First-principles data

1. LaSn2O3I (space group Pmma): r²SCAN+rVV10 ΔE_f -2.1 eV per atom
2. NbRh3 (space group Pm-3m), (221) surface: r²SCAN+rVV10 surface energy γ 3.1 J/m²
3. YIr3B2 (space group P6/mmm), (11-21) surface: r²SCAN+rVV10 surface energy γ 2.4 J/m²
4. cubic Laves phase LaMg2, ion: H, by: interstitial, directions: 3: r²SCAN (on a learned potential's structures, which DFT didn't relax again where its forces were small, with any size correction from that potential's own relaxations) hydrogen interstitial migration energy for three-dimensional diffusion 0.22 eV
5. (20-21)-oriented intermetallic MgAu9 surface (space group P-3m1): DFT-r2SCAN work function Φ 4.9 eV
6. MoAlB MAB phase (space group Cmcm): DFT-PBE ρ_calc 6.32 g/cm^3, cohesive energy of the solid 5.78 eV per atom, density of states at the Fermi energy 0.23 per eV per atom [experiment: density 6.373 g/cm³]
7. RbAuB4N4 (space group Pmm2): r²SCAN+rVV10 ΔE_f -1.1 eV per atom
8. Y3Co4Ge2Si2 (space group I4/mmm): DFT-r2SCAN V/N 17 Å3/atom